Simulation summary

r2SCAN+U+rVV10 run on Rb2NiI5 in I4mm finished: average volume per atom = 41.2 A^3/atom
DFT-r2SCAN run on LaPdAs in P6̄m2, hexagonal finished: average volume per atom = 22.5 A^3/atom
r2SCAN+rVV10 run on UHf₂Se₆ in C2/m, monoclinic finished: average volume per atom = 27.4 A^3/atom
r2SCAN+rVV10 run on SrPd₂Bi in R3̄m, rhombohedral finished: average volume per atom = 24.4 A^3/atom
DFT-r2SCAN run on Ba₃MgPt₂O₉ in P6₃/mmc, hexagonal finished: average volume per atom = 13.8 A^3/atom
DFT-r2SCAN run on Rb₂PaO₄ in I4/mmm, tetragonal finished: average volume per atom = 19.7 A^3/atom
r2SCAN+rVV10 run on TiHTeI in R3m finished: average volume per atom = 20.8 A^3/atom
DFT-r2SCAN run on SrPd₄As₃ in P4/mmm, tetragonal finished: average volume per atom = 18.7 A^3/atom
DFT-r2SCAN run on Sr2Ga5Ge3 in P-4m2 finished: average volume per atom = 21.8 A^3/atom
DFT-r2SCAN run on HoCuGe in P6₃mc, hexagonal finished: average volume per atom = 18.4 A^3/atom
DFT-r2SCAN run on ZrCoH3 in Cmcm finished: average volume per atom = 8.0 A^3/atom
DFT-r2SCAN run on Al₁₀Si₂O₁₉ in Pm, monoclinic finished: average volume per atom = 11.1 A^3/atom